Calculations on BaCaTi2O6 in P4/mmm (+1.5% biaxial strain in the (001) plane, other dimensions held) with DFT-PBEsol yield a lowest zone-center optical phonon frequency (negative if imaginary) of -200.2 cm-1.
With PET-OMat-S (machine-learned potential), we obtain for wurtzite-derived beta-copper gallium oxide (-1% biaxial strain in the (100) plane) a lowest zone-center optical phonon frequency (negative if imaginary) of 59.23 cm-1.
Calculations on Sc2PtLi in Fm-3m with PET-OMAD-S (machine-learned potential) yield a lowest zone-center optical phonon frequency (negative if imaginary) of 150.5 cm-1.
Calculations on Sb2Se2Te in R-3m with PBE+D3(BJ) yield a lowest zone-center optical phonon frequency (negative if imaginary) of 58.11 cm-1.
With DFT (LDA), we obtain for Ba2ZnN2 in I4/mmm a lowest zone-center optical phonon frequency (negative if imaginary) of 74.22 cm-1.
Calculations on GeSn6C in Pm with DFT (LDA) yield a lowest zone-center optical phonon frequency (negative if imaginary) of 25.12 cm-1.
Calculations on IrCu2Al in R3m with PET-OMat-S (machine-learned potential) yield a lowest zone-center optical phonon frequency (negative if imaginary) of 58.99 cm-1.
With DFT (LDA), we obtain for ordered Ge0.25Si0.75 in P3m1 (-1% biaxial strain in the (10-10) plane) a lowest zone-center optical phonon frequency (negative if imaginary) of 80.30 cm-1.